DFT results

crystal; symmetry; system; lab value; functional; remark; result
In3BN2P2; P3m1; -; -; TM; -; mean atomic volume 16.8 Å³/atom
Pb3Ge11; R3m; in the Sn3Ge11 lattice; -; AM05; -; D(E) averaged from about 0.4 eV below to about 0.4 eV above E_F 0.112 states/eV per atom
YFe2P2; I4/mmm; -; -; PET-OMat-S (machine-learned potential); -; lowest q = 0 optical phonon frequency ν_opt (minus sign if imaginary) 161.4 1/cm
Sr2LuBiO6; Fm-3m; -; -; OFR2; -; CBM effective mass 0.29 m₀
RbRhS2; P-3m1; -; -; PET-OMAD-S (machine-learned potential); -; mean atomic volume 20.8 Å³/atom
InAlAsSb; P3m1; -; -; HSE06; -; theoretical direct gap E_g,dir 0.621 eV
Al3InS6; R3; -; -; MACE-MPA-0 (machine-learned potential); -; mean atomic volume 18.7 Å³/atom
Ba4Ge2SeS7; P1; -; -; PBEsol; -; highest zone-center phonon frequency of the computed cell 395.5 1/cm
InGeS3; P-31m; -; -; LDA; -; harmonic mean of the directional hole effective masses 0.596 m₀
GaS; Pnnm; -; GaS (phase not stated): band gap = 2.5 eV (indirect, bulk); PBEsol; -; theoretical E_g 1.96 eV
BaB2PbO6; R-3; -; -; SCAN; -; harmonic mean of the directional hole effective masses 2.771 m₀
TiPtO4; I41md; -; -; r²SCAN; -; harmonic mean of the directional hole effective masses 1.444 m₀
YAlSi; P4/nmm; -; -; r²SCAN; -; "D(E) averaged from about 0.2 eV below to about 0.2 eV above E_F 0.463 states/eV per atom; intraband plasma frequency ω_p (isotropic average) 3.851 eV; basal-plane Drude plasma energy ħω_p 3.854 eV; free-carrier plasma energy in the c direction 3.844 eV; orientation-averaged ρλ product 16.56 10⁻¹⁶ Ω m²; in-plane ρλ product 16.73 10⁻¹⁶ Ω m²"
InNiSn; P42/mmc; -; -; PBEsol; -; "D(E) averaged from about 0.2 eV below to about 0.2 eV above E_F 0.434 states/eV per atom; VRH shear modulus G 37.09 GPa; aggregate Young's modulus Y (VRH) 97.22 GPa; elastic modulus C11 139.0 GPa; elastic modulus C12 53.95 GPa; elastic modulus C13 59.52 GPa"
V2Ga; I4/mmm; -; -; PBEsol; -; "lowest q = 0 optical phonon frequency ν_opt (minus sign if imaginary) 217.3 1/cm; ab-plane electron-phonon resistivity at 300 K 20.64 μΩ cm; 300 K lattice-scattering resistivity along c 101.7 μΩ cm; electron-phonon coupling parameter 0.385; electronic MFP λ_e (T = 300 K) 3.743 nm"
MnPt2; Immm; -; -; PET-OMat-S (machine-learned potential); not the ground state; bulk modulus B 125 GPa